SiC3 [C2]
functional: PBE
ΔH_mix from the P43212 end members Si and C: 187 meV/atom

Si2C [C222_1, orthorhombic]
functional: r²SCAN
remark: doubtful
ΔH_mix from the P43212 end members Si and C: -64.69 meV/atom